Simulation summary

According to HSE06, a vacant Cs site in orthorhombic CsTbZnSe3 (cesium terbium zinc selenide) (Cmcm) (remark: further charges may be stable; 4f levels left out) has a (1-/0) acceptor level above the valence band of 0.07 eV and a (1-/0) acceptor level below the conduction band of 2.91 eV.

At the DD-RSH-CAM level, S-site N in orthorhombic CsLiHgS2 (cesium lithium mercury sulfide) (Cmme) shows a (1+/2+) double donor level above the valence band of 0.92 eV, a (1+/2+) double donor level below the conduction band of 3.48 eV, a (0/1+) donor level above the valence band of 2.42 eV, a (0/1+) donor level below the conduction band of 1.98 eV, a (1-/0) acceptor level above the valence band of 3.05 eV and a (1-/0) acceptor level below the conduction band of 1.36 eV.

According to HSE06, antisite Sn on the S sublattice in orthorhombic BaSnS3 (barium tin sulfide) (Pnma) (crystallographic site 4c, frac. coords. [0.47, 0.25, 0.1]) (remark: further charges may be stable) has a (2+/4+) transition level above the valence band of 0.65 eV, a (2+/4+) transition level below the conduction band of 1.04 eV, a (0/2+) transition level above the valence band of 1.11 eV, a (0/2+) transition level below the conduction band of 0.58 eV, a (2-/0) transition level above the valence band of 1.62 eV and a (2-/0) transition level below the conduction band of 0.07 eV.

At the r2SCAN with HSE06 band edges level, Cu-site Dy in tetragonal BaCu2O2 (barium copper oxide) (I41/amd) (remark: further charges may be stable; 4f levels left out) shows a (1+/2+) double donor level above the valence band of 1.69 eV, a (1+/2+) double donor level below the conduction band of 0.89 eV, a (0/1+) donor level above the valence band of 2.07 eV and a (0/1+) donor level below the conduction band of 0.52 eV.

At the r2SCAN+rVV10 with HSE06 band edges level, Te-site F in tetragonal Cu6NbVTe8 (copper niobium vanadium telluride) (P-42m) (Wyckoff 4n, x = 0.25, y = 0.25, z = 0.37) shows a (0/1+) donor level above the valence band of 0.40 eV and a (0/1+) donor level below the conduction band of 0.95 eV.

At the HSE06 level, Mg on Y's site in LuY3O6 (C2) (site 4c at 0.0 0.28 0.25) shows a (1-/1+) transition level above the valence band of 0.82 eV and a (1-/1+) transition level below the conduction band of 4.77 eV.

According to DD-RSH-CAM, K-site Sr in scheelite-type potassium periodate (remark: further charges may be stable) has a (0/1+) donor level above the valence band of 6.21 eV and a (0/1+) donor level below the conduction band of 1.28 eV.

According to r2SCAN with HSE06 band edges, interstitial H in HfSnSi2O7 (C2) has a (1-/1+) transition level above the valence band of 1.99 eV and a (1-/1+) transition level below the conduction band of 2.18 eV.

According to DD-RSH-CAM, antisite Te on the Cd sublattice in tetragonal ordered CdTe0.5Se0.5 (P-4m2) (remark: further charges may be stable) has a (1+/2+) double donor level above the valence band of 0.36 eV, a (1+/2+) double donor level below the conduction band of 1.40 eV, a (0/1+) donor level above the valence band of 0.71 eV and a (0/1+) donor level below the conduction band of 1.05 eV.

According to r2SCAN with HSE06 band edges, the Ge self-interstitial in sillenite Bi12GeO20 has a (2+/4+) transition level above the valence band of 1.37 eV, a (2+/4+) transition level below the conduction band of 2.26 eV, a (0/2+) transition level above the valence band of 3.21 eV and a (0/2+) transition level below the conduction band of 0.41 eV.

According to HSE06, O-site F complexed with a vacant Hf site in zircon-type hafnium silicate (remark: F_O–v_Hf(-5) has rearranged away from the named sites; the host may rearrange around F_O–v_Hf(-5); F_O–v_Hf(-5) may not be converged) has a (5-/3-) transition level above the valence band of 6.95 eV and a (5-/3-) transition level below the conduction band of 0.29 eV.

At the HSE06 level, S on Zn's site in CdZnS2 (P-4m2) shows a (1+/2+) double donor level above the valence band of 0.13 eV, a (1+/2+) double donor level below the conduction band of 2.41 eV, a (0/1+) donor level above the valence band of 0.71 eV, a (0/1+) donor level below the conduction band of 1.83 eV, a (1-/0) acceptor level above the valence band of 1.86 eV and a (1-/0) acceptor level below the conduction band of 0.68 eV.

At the HSE06 level, O-site Cl in calcium metagermanate perovskite (Pnma) (crystallographic site 4c, frac. coords. [0.49, 0.25, 0.57]) shows a (0/1+) donor level above the valence band of 3.86 eV and a (0/1+) donor level below the conduction band of 0.02 eV.

At the r2SCAN with HSE06 band edges level, antisite Ga on the Ge sublattice in tetragonal Ga2GeMgN4 (I-42m) (remark: further charges may be stable) shows a (1-/0) acceptor level above the valence band of 0.82 eV and a (1-/0) acceptor level below the conduction band of 2.61 eV.

At the HSE06 level, Be-site Al in tetragonal As4BeGe2Zn (I-42m) shows a (0/1+) donor level above the valence band of 0.45 eV and a (0/1+) donor level below the conduction band of 0.01 eV.

At the HSE06 level, Nb on Y's site in fergusonite YNbO4 (C2/c) shows a (1+/2+) double donor level above the valence band of 3.03 eV, a (1+/2+) double donor level below the conduction band of 2.21 eV, a (0/1+) donor level above the valence band of 4.09 eV, a (0/1+) donor level below the conduction band of 1.15 eV, a (1-/0) acceptor level above the valence band of 4.49 eV and a (1-/0) acceptor level below the conduction band of 0.75 eV.